DFT results

LuF3 (P-3m1), (11-20) surface, 7.7 Å film; PBEsol; theoretical electronic band gap 6.64 eV
tetragonal NiCo2Si6 (I4/mmm, tetragonal); r2SCAN (remark: doubtful: it includes the strain energy of another functional's geometry); formation energy per atom -0.42 eV per atom
trigonal B2NP (P3m1, trigonal), neutral phosphorus vacancy (VP), vs. pure elements, 36 atoms/cell; LDA (remark: doubtful: it includes the strain energy of another functional's geometry); formation energy 3.39 eV
α-Co, (10-10) facet, 6.5 Å thick film; PBE; density of states within about 0.2 eV of the Fermi energy 0.994 states/eV per atom; spin polarization around the Fermi energy -71.44 %; largest atomic spin magnetic moment 1.844 Bohr magnetons
WMoN2 (P63/mmc); PET-MAD-S 1.6 (machine-learned potential); B0 306 GPa
trigonal Sn2SSe3 (P-3m1, trigonal), substitutional niobium impurity at the tin site (NbSn) (next to 6 Se), 25% Nb doping; PBE+D3(BJ) (remark: doubtful: the moment doesn't fit the electron count, so bands are partly filled on this k-mesh); net spin magnetization integrated over the cell 0.656 Bohr magnetons; largest atomic spin magnetic moment 0.485 Bohr magnetons
tsumgallite (HGaO2), (010) facet, 4.5 Å thick film; PBE; VBM depth below vacuum 8.43 eV
monoclinic Al8Te2Se3S3 (Cm, monoclinic), two-dimensional structure, 1L nanosheet; HSE06@PBE (remark: doubtful); electron affinity χ 3.51 eV
cubic pyrochlore Ta2Pb2O7; PBE; unit-cell edge length a 10.81 angstrom
monoclinic Ge2AsP (Cm, monoclinic), two-dimensional structure, 1L nanosheet; PBE0@PBE; electron affinity χ 3.20 eV
tetragonal HfGeO4 (I41/a, tetragonal), (001) facet, 10.6 Å thick film; HSE06@PBE; VBM depth below vacuum 8.88 eV
CuAlTe2 (P3m1), Cl substituting for Te (next to 3 Al and 1 Cu), 5.56% Cl; HSE06+D3(BJ); theoretical ε(lowest unoccupied) − ε(highest occupied) 0.456 eV; net spin magnetization integrated over the cell 0.990 Bohr magnetons; largest atomic spin magnetic moment 0.059 Bohr magnetons
TiMoSi2, (100) film, about 8 Å thick (on the ordered crystal's own axes), with Ta for the outermost Ti; r2SCAN; density of states within about 0.2 eV of the Fermi energy 0.523 states/eV per atom
trigonal Ti4S4Te3Se (P3m1, trigonal); LDA; density of states within about 0.4 eV of the Fermi energy 0.425 states/eV per atom
bismuthinite (Bi2S3), two-dimensional structure, 1L nanosheet; LDA; VBM depth below vacuum 6.25 eV
orthorhombic Al4CuAu (Cmme, orthorhombic), (110) facet, 8.8 Å thick film; r2SCAN; work function Φ 4.44 eV